formula, case, theory, remark, result
H:Si(110) surface, "neutral Al atom on Si's site, cell area 1.25 nm²", RPBE//r2SCAN+rVV10, r2SCAN+rVV10 missed its lab check, "segregation energy from the sixth atomic layer to the top atomic layer (negative if favourable) 0.25 eV; segregation energy from the sixth atomic layer to the second atomic layer (negative if favourable) 0.05 eV; segregation energy from the sixth atomic layer to the third atomic layer (negative if favourable) 0.02 eV; segregation energy from the sixth atomic layer to the fourth atomic layer (negative if favourable) 0.00 eV; segregation energy from the sixth atomic layer to the top atomic layer, with that site's H gone to the gas as ½ H2 (negative if favourable) -0.08 eV"
clean mixed-dimer InP(001)-(2×4) surface, "neutral Zn atom on In's site, 2.77 nm² supercell", r2SCAN+rVV10, this method missed its lab check, "surface segregation energy referenced to layer 6, negative if favored 0.06 eV; segregation energy from the sixth atomic layer to the second atomic layer (a fourfold site next to two cations) (negative if favourable) -0.05 eV; segregation energy from the sixth atomic layer to the second atomic layer (a threefold site next to one cation) (negative if favourable) -0.28 eV; segregation energy from layer 6 to layer 4, negative if favorable -0.12 eV"
chlorine-passivated silicon (110) surface, "neutral As atom on Si's site, 1.25 nm² supercell", rev-vdW-DF2//r2SCAN+rVV10, r2SCAN+rVV10 missed its lab check; includes the strain of a crowded layer, "surface segregation energy referenced to layer 6, negative if favored 0.25 eV; segregation energy, 6th atomic layer → 2nd atomic layer (negative = favourable) 0.03 eV; ΔE_seg from layer 6 to layer 3, negative when the atom prefers layer 3 0.04 eV; segregation energy from layer 6 to layer 4, negative if favorable 0.00 eV; segregation energy from the sixth atomic layer to the top atomic layer, with that site's Cl gone to the gas as ½ Cl2 (negative if favourable) 0.10 eV"
clean InN(10-10), "neutral Mg atom on In's site, 1.61 nm² cell", RPBE//r2SCAN+rVV10, r2SCAN+rVV10 missed its lab check; may include the trapping of the dopant's carrier, "surface segregation energy referenced to layer 6, negative if favored -0.53 eV; segregation energy, 6th atomic layer → 2nd atomic layer (negative = favourable) 0.08 eV; ΔE_seg from layer 6 to layer 3, negative when the atom prefers layer 3 -0.12 eV; segregation energy from layer 6 to layer 4, negative if favorable 0.07 eV"
clean GaAs (110), "neutral C atom on As's site, 1.35 nm² supercell", HSE06-D3(BJ)//r2SCAN+rVV10, r2SCAN+rVV10 missed its lab check; its electronic state is in doubt, "surface segregation energy referenced to layer 6, negative if favored -0.13 eV; segregation energy, 6th atomic layer → 2nd atomic layer (negative = favourable) -0.20 eV; ΔE_seg from layer 6 to layer 3, negative when the atom prefers layer 3 0.08 eV; segregation energy from layer 6 to layer 4, negative if favorable -0.05 eV"
clean AlAs (110), "neutral C atom on As's site, 1.36 nm² supercell", RPBE//r2SCAN+rVV10, r2SCAN+rVV10 missed its lab check; may include the trapping of the dopant's carrier, "surface segregation energy referenced to layer 6, negative if favored 0.28 eV; segregation energy, 6th atomic layer → 2nd atomic layer (negative = favourable) -0.11 eV; ΔE_seg from layer 6 to layer 3, negative when the atom prefers layer 3 0.23 eV; segregation energy from layer 6 to layer 4, negative if favorable -0.03 eV"
"clean GaN(10-10), strained by +3.0% in its plane", "neutral Al atom on Ga's site, 1.40 nm² cell", RPBE//r2SCAN+rVV10, r2SCAN+rVV10 missed its lab check, "surface segregation energy referenced to layer 6, negative if favored 0.39 eV; segregation energy, 6th atomic layer → 2nd atomic layer (negative = favourable) -0.07 eV; ΔE_seg from layer 6 to layer 3, negative when the atom prefers layer 3 0.05 eV; segregation energy from layer 6 to layer 4, negative if favorable 0.01 eV"
H-covered Ge(110), "neutral Sn atom on Ge's site, 1.36 nm² cell", HSE06-D3(BJ)//r2SCAN+rVV10, r2SCAN+rVV10 missed its lab check, "surface segregation energy referenced to layer 6, negative if favored 0.07 eV; segregation energy, 6th atomic layer → 2nd atomic layer (negative = favourable) -0.03 eV; ΔE_seg from layer 6 to layer 3, negative when the atom prefers layer 3 -0.01 eV; segregation energy from layer 6 to layer 4, negative if favorable -0.01 eV"
Cl-covered Ge(110), "neutral P atom on Ge's site, 1.36 nm² cell", RPBE//r2SCAN+rVV10, r2SCAN+rVV10 missed its lab check; includes the strain of a crowded layer, "surface segregation energy referenced to layer 6, negative if favored -0.35 eV; segregation energy, 6th atomic layer → 2nd atomic layer (negative = favourable) -0.41 eV; ΔE_seg from layer 6 to layer 3, negative when the atom prefers layer 3 -0.26 eV; segregation energy from layer 6 to layer 4, negative if favorable -0.05 eV; segregation energy from the sixth atomic layer to the top atomic layer, with that site's Cl gone to the gas as ½ Cl2 (negative if favourable) -0.64 eV"
clean GaAs (110), "neutral In atom on Ga's site, 1.35 nm² supercell", ωB97M-V//r2SCAN+rVV10, r2SCAN+rVV10 missed its lab check, "surface segregation energy referenced to layer 6, negative if favored -0.16 eV; segregation energy, 6th atomic layer → 2nd atomic layer (negative = favourable) -0.10 eV; ΔE_seg from layer 6 to layer 3, negative when the atom prefers layer 3 -0.02 eV; segregation energy from layer 6 to layer 4, negative if favorable 0.00 eV"
pristine GaN(10-10) surface with +3.0% strain applied in the surface plane, "neutral In atom on Ga's site, 1.40 nm² supercell", RPBE//r2SCAN+rVV10, r2SCAN+rVV10 missed its lab check, "surface segregation energy referenced to layer 6, negative if favored -0.20 eV; segregation energy, 6th atomic layer → 2nd atomic layer (negative = favourable) -0.02 eV; ΔE_seg from layer 6 to layer 3, negative when the atom prefers layer 3 -0.13 eV; segregation energy from layer 6 to layer 4, negative if favorable -0.01 eV"
clean GaN(10-10), "neutral B atom on Ga's site, 1.32 nm² cell", ωB97M-V//r2SCAN+rVV10, r2SCAN+rVV10 missed its lab check, "surface segregation energy referenced to layer 6, negative if favored -1.92 eV; segregation energy, 6th atomic layer → 2nd atomic layer (negative = favourable) -0.59 eV; ΔE_seg from layer 6 to layer 3, negative when the atom prefers layer 3 -0.09 eV; segregation energy from layer 6 to layer 4, negative if favorable -0.10 eV"
H-covered Si(110), "neutral P atom on Si's site, 1.25 nm² cell", RPBE//r2SCAN+rVV10, r2SCAN+rVV10 missed its lab check, "surface segregation energy referenced to layer 6, negative if favored 0.16 eV; segregation energy, 6th atomic layer → 2nd atomic layer (negative = favourable) 0.06 eV; ΔE_seg from layer 6 to layer 3, negative when the atom prefers layer 3 0.03 eV; segregation energy from layer 6 to layer 4, negative if favorable 0.00 eV; segregation energy from the sixth atomic layer to the top atomic layer, with that site's H gone to the gas as ½ H2 (negative if favourable) -1.00 eV"
clean GaN (10-10), "neutral Zn atom on Ga's site, 1.32 nm² supercell", RPBE//r2SCAN+rVV10, r2SCAN+rVV10 missed its lab check; a carrier lies partly on the slab's underside, "surface segregation energy referenced to layer 6, negative if favored -0.94 eV; segregation energy, 6th atomic layer → 2nd atomic layer (negative = favourable) 0.02 eV; ΔE_seg from layer 6 to layer 3, negative when the atom prefers layer 3 -0.29 eV; segregation energy from layer 6 to layer 4, negative if favorable -0.07 eV"
chlorine-passivated silicon (110) surface, "neutral Ga atom on Si's site, 1.25 nm² supercell", RPBE//r2SCAN+rVV10, r2SCAN+rVV10 missed its lab check; includes the strain of a crowded layer, "surface segregation energy referenced to layer 6, negative if favored 0.10 eV; segregation energy, 6th atomic layer → 2nd atomic layer (negative = favourable) 0.05 eV; ΔE_seg from layer 6 to layer 3, negative when the atom prefers layer 3 0.00 eV; segregation energy from layer 6 to layer 4, negative if favorable -0.01 eV; segregation energy from the sixth atomic layer to the top atomic layer, with that site's Cl gone to the gas as ½ Cl2 (negative if favourable) 0.40 eV"
hydrogen-passivated silicon (110) surface, "neutral Ge atom on Si's site, 1.25 nm² supercell", HSE06-D3(BJ)//r2SCAN+rVV10, r2SCAN+rVV10 missed its lab check, "surface segregation energy referenced to layer 6, negative if favored 0.11 eV; segregation energy, 6th atomic layer → 2nd atomic layer (negative = favourable) 0.00 eV; ΔE_seg from layer 6 to layer 3, negative when the atom prefers layer 3 0.00 eV; segregation energy from layer 6 to layer 4, negative if favorable 0.00 eV"
Cl-covered Si(110), "neutral In atom on Si's site, 1.25 nm² cell", r2SCAN+rVV10, this method missed its lab check; includes the strain of a crowded layer, "surface segregation energy referenced to layer 6, negative if favored -0.24 eV; segregation energy, 6th atomic layer → 2nd atomic layer (negative = favourable) -0.06 eV; ΔE_seg from layer 6 to layer 3, negative when the atom prefers layer 3 -0.09 eV; segregation energy from layer 6 to layer 4, negative if favorable -0.06 eV; segregation energy from the sixth atomic layer to the top atomic layer, with that site's Cl gone to the gas as ½ Cl2 (negative if favourable) 0.98 eV"
clean AlN(10-10), "neutral Sc atom on Al's site, 1.23 nm² cell", r2SCAN+rVV10, this method missed its lab check, "surface segregation energy referenced to layer 6, negative if favored -1.13 eV; segregation energy, 6th atomic layer → 2nd atomic layer (negative = favourable) -0.14 eV; ΔE_seg from layer 6 to layer 3, negative when the atom prefers layer 3 -0.19 eV; segregation energy from layer 6 to layer 4, negative if favorable -0.01 eV"
pristine GaN(10-10) surface with +3.0% strain applied in the surface plane, "neutral O atom on N's site, 1.40 nm² supercell", rev-vdW-DF2//r2SCAN+rVV10, r2SCAN+rVV10 missed its lab check; may include the trapping of the dopant's carrier, "surface segregation energy referenced to layer 6, negative if favored -1.24 eV; segregation energy, 6th atomic layer → 2nd atomic layer (negative = favourable) -0.11 eV; ΔE_seg from layer 6 to layer 3, negative when the atom prefers layer 3 -0.33 eV"
clean mixed-dimer InP(001)-(2×4) surface, "neutral Al atom on In's site, 2.77 nm² supercell", rev-vdW-DF2//r2SCAN+rVV10, r2SCAN+rVV10 missed its lab check, "surface segregation energy referenced to layer 6, negative if favored 1.01 eV; segregation energy from the sixth atomic layer to the second atomic layer (a fourfold site next to one cation) (negative if favourable) 0.33 eV; segregation energy from the sixth atomic layer to the second atomic layer (a fourfold site next to two cations) (negative if favourable) 0.71 eV; segregation energy from the sixth atomic layer to the second atomic layer (a threefold site next to one cation) (negative if favourable) 0.70 eV; segregation energy from layer 6 to layer 4, negative if favorable -0.04 eV"
clean GaN (10-10), "neutral S atom on N's site, 1.32 nm² supercell", r2SCAN+rVV10, "this method missed its lab check; the reference has a trapped carrier, so it depends on that one's depth", "surface segregation energy referenced to layer 6, negative if favored -2.76 eV; segregation energy, 6th atomic layer → 2nd atomic layer (negative = favourable) -0.84 eV; ΔE_seg from layer 6 to layer 3, negative when the atom prefers layer 3 -0.74 eV; segregation energy from layer 6 to layer 4, negative if favorable -0.23 eV"
clean GaN(10-10), "neutral Sc atom on Ga's site, 1.32 nm² cell", ωB97M-V//r2SCAN+rVV10, r2SCAN+rVV10 missed its lab check, "surface segregation energy referenced to layer 6, negative if favored -0.54 eV; segregation energy, 6th atomic layer → 2nd atomic layer (negative = favourable) -0.17 eV; ΔE_seg from layer 6 to layer 3, negative when the atom prefers layer 3 -0.06 eV; segregation energy from layer 6 to layer 4, negative if favorable 0.00 eV"
clean AlN (10-10), "neutral Mg atom on Al's site, 1.23 nm² supercell", HSE06-D3(BJ)//r2SCAN+rVV10, r2SCAN+rVV10 missed its lab check; a carrier lies partly on the slab's underside; may include the trapping of the dopant's carrier, "surface segregation energy referenced to layer 6, negative if favored -2.18 eV; segregation energy, 6th atomic layer → 2nd atomic layer (negative = favourable) -0.45 eV; ΔE_seg from layer 6 to layer 3, negative when the atom prefers layer 3 -0.89 eV; segregation energy from layer 6 to layer 4, negative if favorable -0.61 eV"
hydrogen-passivated germanium (110) surface, "neutral Al atom on Ge's site, 1.36 nm² supercell", rev-vdW-DF2//r2SCAN+rVV10, r2SCAN+rVV10 missed its lab check, "surface segregation energy referenced to layer 6, negative if favored 0.08 eV; segregation energy, 6th atomic layer → 2nd atomic layer (negative = favourable) 0.06 eV; ΔE_seg from layer 6 to layer 3, negative when the atom prefers layer 3 0.03 eV; segregation energy from layer 6 to layer 4, negative if favorable 0.00 eV; segregation energy from the sixth atomic layer to the top atomic layer, with that site's H gone to the gas as ½ H2 (negative if favourable) 0.27 eV"